Computed values

According to rev-vdW-DF2, β-MoB (Cmcm) has a near-Fermi-level density of states (DOS, window half-width ≈ 0.2 eV) of 0.453 states/eV per atom and a ⟨vF⟩ of 5.859 10⁵ m/s. According to DFT-r2SCAN, GeSi3 (P3m1) has a lattice parameter along the a axis of 3.866 Å, a unit cell dimension c of 6.392 Å, a crystallographic density Dx of 3.149 g/cm³, a mean nearest-neighbor separation of 2.369 Å, a shortest Ge nearest-neighbour distance of 2.382 Å and a d_max from Ge to its first coordination shell of 2.414 Å. At the DFT-HSE06 level, MgTi5 intermetallic (P-6m2) shows a volume of 17.9 Å^3/atom. According to PET-OMat-S (machine-learned potential), BaZnCd3 (I4mm) (on the lattice of BaZnIn3) (remark: without LO-TO splitting) has a highest-frequency Γ mode without LO–TO splitting of 135 1/cm.